First-principles data

At the r2SCAN level, LaCu3Pd4O12 in Im-3 shows a site-resolved magnetic moment (Cu) of 0.55 Bohr magnetons, a site-resolved magnetic moment (Pd) of 0.15 Bohr magnetons and a site-resolved magnetic moment (O) of 0.08 Bohr magnetons. According to r2SCAN, Cu₃GeSe₃S in Cm has a plasma energy of 2.92 eV, an rms Fermi velocity ⟨v_F²⟩^(1/2) of 3.40 ×10⁵ m/s, a λ × ρ0 of 21.7 ×10⁻¹⁶ Ω m², a min. plasma freq. of 2.86 eV, a maximum plasma frequency of 3.03 eV and a figure of merit ρλ along the optimal transport axis of 19.8 ×10⁻¹⁶ Ω m². According to HSE06, calcium aluminum phosphide (Ca₃AlP₃) in P-1 has a theoretical band gap of 2.35 eV. At the r2SCAN level, intermetallic KTl in P6₃/mmc shows a Bader volume averaged over K sites of 26.9 Å^3 and a Bader volume averaged over Tl sites of 51.3 Å^3. According to r2SCAN, ZnGa2Sn in Cmcm has a DOS at the Fermi level (SOC included) of 0.31 per eV per atom. According to r²SCAN+rVV10 shifted to the HSE06 gap, potassium thallium neptunium bromide (K₂TlNpBr₆) in P2₁/c has a direct-transition absorption onset at α = 1 × 10⁴ cm⁻¹ of 4.49 eV, a theoretical absorption onset energy minus bandgap of 0.87 eV, a direct-transition absorption onset at α = 10 × 10⁴ cm⁻¹ of 4.76 eV, a direct contribution to the absorption coefficient at 589 nm of 0.00 per μm and a theoretical maximum power conversion efficiency of a 0.5 μm thick solar cell from direct absorption of 0.2 %. At the r2SCAN level, BaIrZnAl2 in P4/mmm shows an unscreened Drude plasma energy of 2.77 eV, a minimum unscreened plasma energy over polarizations of 2.66 eV, a lowest bulk plasmon energy of 12.40 eV, a solar-weighted absorptance of an optically thick sample of 60 %, a visible light transmission (VLT) through a 10 nm film of 27 % and a hyperbolic bandwidth of 0.00 eV. According to r2SCAN, intermetallic FeZn₈ in I4/mmm has a slope of ln(magnetic moment) vs. ln(volume) of 0.98 and a bulk modulus of elasticity of 102 GPa. According to r2SCAN, Sc₄GeSiC₂ in P-6m2 has a PDOS(EF) of scandium 3d orbitals per eV per atom of Sc of 0.15, a PDOS(EF) of germanium 4s orbitals per eV per atom of Ge of 0.023, a PDOS(EF) of germanium 4p orbitals per eV per atom of Ge of 0.31, a PDOS(EF) of silicon 3p orbitals per eV per atom of Si of 0.32 and a PDOS(EF) of carbon 2p orbitals per eV per atom of C of 0.013. At the r2SCAN level, Ti8AlC4 in I4/m shows a Bader volume averaged over Ti sites of 11.3 Å^3, a Bader volume averaged over Al sites of 28.1 Å^3 and a Bader volume averaged over C sites of 14.0 Å^3. At the r²SCAN+U level, magnesium nickel oxide (Mg₂Ni₃O₈) in P6₃mc shows a mean atoms-in-molecules (AIM) charge on Mg of 1.76 e, a mean atoms-in-molecules (AIM) charge on Ni of 1.56 e and a mean atoms-in-molecules (AIM) charge on O of -1.03 e. According to r²SCAN+rVV10, C8H18N4O3 in C2/c has a H–O nearest-neighbor distance of 0.99 angstrom, a H–N nearest-neighbor distance of 1.03 angstrom, a C–H nearest-neighbor distance of 1.09 angstrom, a C–O nearest-neighbor distance of 1.42 angstrom and a first-neighbor distance r(N–N) of 1.44 angstrom.